Formula, Symmetry, Case, Theory, Result
NbO2, I41/a, "(110) surface, 10.3 Å film", PBE, average nearest-neighbour interatomic distance 1.947 Å; vertical distance between the film's topmost and bottommost nuclei 9.583 Å; closest atom–atom distance 1.845 Å
TiW (100) surface, Cmmm, film 6.3 angstroms in thickness, PBEsol, average nearest-neighbour interatomic distance 2.621 Å; vertical distance between the film's topmost and bottommost nuclei 4.680 Å; closest atom–atom distance 2.598 Å
arsenic selenide, R-3m, "nanosheet, number of layers: 2", PBE+D3(BJ), average nearest-neighbour interatomic distance 2.656 Å; distance between the outermost atomic planes 15.54 Å; mean layer spacing 9.107 Å
B2CoW2 (100) surface, Immm, film 6.3 angstroms in thickness, PBEsol, average nearest-neighbour interatomic distance 2.023 Å; vertical distance between the film's topmost and bottommost nuclei 4.668 Å; closest atom–atom distance 1.762 Å